With DD-PBE0 on HSE06 geometries, we obtain for Ta on Zr's site next to Y on Zr's site in monoclinic ZrO2 (P21/c) (charge -1, spin 1/2, about C1 symmetry, nucleus: Zr with 7 O at 2.01 to 2.31 Å, 3.93 Å from the atom with the most spin) (remark: hardly checked against measurements for such a metal; the isotropic part is numerically unsure by about 3 MHz; the isotropic part lacks core polarization) an a_iso(⁹¹Zr) of 4.12 MHz.